{"formula": "V_As near the Al2O3/In0.5Ga0.5As(110) interface", "case": "5.0 Å into the In0.5Ga0.5As from interface 1, the upper (110) face of In0.5Ga0.5As against Al2O3, at a site bonded to 2 Ga + 2 In, Fermi level at the VBM of In0.5Ga0.5As, against grey As", "xc": "HSE", "remark": "one site in one model; not checked against measurements", "defect formation energy in charge state 0 [eV]": 2.97}
{"formula": "adsorbed C atom on the Si-terminated (10-12) surface of NbSi2 carrying 13.7 preadsorbed Si per nm²", "case": "A = 1.53 nm²", "xc": "optB88-vdW//rev-vdW-DF2", "remark": "the same calculation in rev-vdW-DF2 missed its lab check on clean surfaces; the layer has a lower arrangement that the search missed", "ΔE_form (ref. CH4(g) and H2(g)) [eV]": 1.58, "E_ads − E_ads(clean surface), positive if weaker [eV]": -0.15}
{"formula": "COOH adsorbed on Rh(211) with a precoverage of 5.6 CO nm⁻²", "case": "A = 1.07 nm²", "xc": "rev-vdW-DF2", "remark": "this method missed its lab check on clean surfaces", "formation energy (gas-phase references: H2O, CH4, H2) [eV]": 1.13, "E_ads − E_ads(clean surface), positive if weaker [eV]": 0.16}
{"formula": "orthorhombic rhodium silicide (RhSi)", "sg": "Pnma", "case": "neutral silicon-site vacancy", "xc": "RPBE on r2SCAN geometries", "remark": "not checked against measurements", "formation energy referenced to bulk Si [eV]": 2.79}
{"formula": "H interstitial near the Si(001) interface with SiO2", "case": "interface 1, depth 0.4 Å (a-SiO2), coordinated by 1 O at charge +1 and by 1 Si at charge -1, EF = Si VBM, H2 reference molecules", "xc": "HSE", "remark": "one site in one model; its rebonding leaves an atom further out short of a bond; not checked against measurements", "defect formation energy in charge state 0 [eV]": 1.52}
{"formula": "SiCl adsorbed on Ni-terminated δ-Ni2Si(100) (axes b < a < c) precovered with 9.6 SiCl per nm²", "case": "A = 1.05 nm²", "xc": "r2SCAN+rVV10//rev-vdW-DF2", "remark": "the same calculation in rev-vdW-DF2 missed its lab check on clean surfaces; the surface itself rearranges; the layer rearranges into a higher form than its reference, and a lower one may exist; an adsorbed state may be short-lived", "formation energy (gas-phase references: SiH4, HCl, H2) [eV]": 1.17, "E_ads − E_ads(clean surface), positive if weaker [eV]": 2.88}
{"formula": "Ti(N(CH3)2)Cl adsorbed on Si/Ti-terminated Ti5Si3(0001)", "xc": "optB88-vdW//rev-vdW-DF2", "remark": "the same calculation in rev-vdW-DF2 missed its lab check; the program warned about an electronic state", "formation energy w.r.t. Ti(s) + CH4(g) + NH3(g) + HCl(g) + H2(g) [eV]": -2.30}
{"formula": "SiHI2 adsorbed on Si-terminated CoSi2(111) precovered with 1.8 PF3 per nm²", "case": "1.12 nm² cell", "xc": "r2SCAN+rVV10//rev-vdW-DF2", "remark": "the same calculation in rev-vdW-DF2 missed its lab check on clean surfaces", "formation energy (gas-phase references: HI, SiH4, H2) [eV]": -2.91}